SnSi4C5 (I-4)
functional: PET-OMat-S (machine-learned potential)
volume: 11.5 Å³ per atom

Zn2CdMgO4 (I4/mmm)
functional: PBE+D3
average electron effective mass: 0.18 mₑ

NbTiN2 (R-3m)
functional: PBE
volume: 10.2 Å³ per atom

gamma-CuI
functional: GW (G₀W₀@PBE)
theoretical energy band gap: 1.90 eV
experiment: band gap = 3.1 eV (approximate value)

Cu2LaGe2 (I4/mmm)
functional: LDA (VWN)
density of states within about 0.2 eV of the Fermi energy: 0.293 states/eV per atom

CHfSiO6 (P1)
functional: PBEsol
longest C bond length in the first coordination shell: 1.524 Å

AlInAsSb (P3m1), +0.75% equibiaxial strain in (10-10)
functional: SevenNet-0 (machine-learned potential)
frequency of the lowest Γ-point optical mode (negative values denote imaginary frequencies): 55.66 1/cm

LaVO3 (Pnma), spins alternating (001) planes
functional: PBE
net magnetization: 0.00 μB per atom

Sn3Si3N8 (P-6)
functional: r2SCAN
average electron effective mass: 0.30 mₑ

PtCo3Fe4 (Cmmm)
functional: MACE-MPA-0 (machine-learned potential)
volume: 12.3 Å³ per atom

AgKBrI (R3m)
functional: PBE
a-axis length: 4.596 Å
length of lattice vector c: 22.11 Å
density: 4.356 g cm⁻³
mean nearest-neighbour distance: 3.096 Å
d_min(I–first shell): 2.997 Å
longest I bond length in the first coordination shell: 2.997 Å

Pb3GeSe4 (Pm-3m)
functional: PET-MAD-S 1.6 (machine-learned potential)
volume: 28.1 Å³ per atom

In4PAsSb2 (I-4), -1.5% biaxial strain in the (001) plane
functional: LDA
out-of-plane strain ε_⊥ for the (001) orientation: 1.720 %

CuMgO2 (P4mm), with the lattice vectors of MgSnO2
functional: vdW-DF-cx
remark: doubtful
density of states within about 0.2 eV of the Fermi energy: 0.214 states/eV per atom

TiSiO4 (F-43m)
functional: MACE-MPA-0 (machine-learned potential)
polycrystalline shear modulus in the Voigt-Reuss-Hill approximation: 26.74 GPa
polycrystalline Young's modulus (Hill): 73.95 GPa
C11: 127.2 GPa
C12: 94.15 GPa
C44: 36.93 GPa
Poisson's ratio (Hill): 0.383

In2AsP (P-4m2), +1.2% equibiaxial strain in (001)
functional: r2SCAN
frequency of the lowest Γ-point optical mode (negative values denote imaginary frequencies): 62.29 1/cm